First-principles data

strontium lead nitride (Sr<sub>9</sub>Pb<sub>3</sub>N<sub>2</sub>) [P-3m1], (01-11) slab; r²SCAN; surface energy: 0.58 J/m2